Calculated properties

Calculations on a neutral sulfur antisite on the lead site in galena (PbS) (Fm-3m) (32-atom supercell, Pb-rich conditions) with DFT-PBEsol yield a formation enthalpy of 4.00 eV. With DFT-PBE, we obtain for a film with its surfaces parallel to the (11-20) planes of NiCrTe2 (thickness t ≈ 8 Å) a total magnetic moment per atom of 0.68 μ_B/atom. With PET-OMAD-S (machine-learned potential), we obtain for Sn4PbSe5 (I4/mmm) a bulk modulus K of 50 GPa. With BLYP, we obtain for Cu5Zn (P-3m1) a computed band gap of 0.00 eV. With DFT-PBE, we obtain for a substitutional copper impurity at the cobalt site in D019 Co3Mo (P6_3/mmc) (1 out of 18) a mean density of states in a window of roughly ±0.4 eV centred on E_F of 0.967 states/eV per atom, a spin polarization P close to the Fermi level of -2.29 %, a net spin magnetic moment per cell of 4.098 μB and a largest atomic spin magnetic moment of 0.457 μB. With hybrid DFT (HSE06), we obtain for a substitutional oxygen impurity at the fluorine site (2-fold site) in Y4As3F3 (P2/m) (with 16.7% oxygen) (remark: doubtful) a net spin magnetic moment per cell of 0.000 μB and a largest atomic spin magnetic moment of 0.000 μB. Calculations on a (110)-oriented surface of rutile (TiO2) (12.9 Å thick layer) with DFT (LDA) yield an electron affinity of 5.68 eV. As measured, TiO2 (rutile, P42/mnm) has an electron affinity of 4 eV (single crystal, derived from Au barrier height, assuming effective mass 9 m0, Au Schottky barrier). With DFT-PBE, we obtain for Bi substituting for Sn (next to 4 Hf, 4 Ni and 2 Ti) in HfTiNi2Sn2 (Pmn21) (1 in 8) a computed maximum bandgap in the neighbourhood of the Fermi energy of 0.420 eV and a computed E_gap (HOMO-LUMO) of 0.000 eV. With DFT-PBE, we obtain for a (100)-oriented surface of Ga2AlPAs2 (Imm2) (6.0 Å thick layer) a ⟨d_NN⟩ of 2.406 Å, a film thickness (nucleus to nucleus) of 4.539 Å and a shortest interatomic contact of 2.351 Å. With r2SCAN+SOC, we obtain for ZnSiSb2 (R3m) a mean density of states in a window of roughly ±0.2 eV centred on E_F of 0.163 states/eV per atom and an average Fermi velocity of 4.767 10⁵ m/s. Calculations on a film with its surfaces parallel to the (010) planes of MoWSi4 (~8 Å thick ({001} of the parent tetragonal lattice), outermost Si replaced by As) with PW91 (remark: doubtful) yield a mean density of states in a window of roughly ±0.2 eV centred on E_F of 0.780 states/eV per atom. With SevenNet-0 (machine-learned potential), we obtain for Sn2Si3Ge5 (P3m1) an elastic constant C44 of 11.37 GPa and a max. Γ phonon freq. (computed cell) of 331.3 cm-1.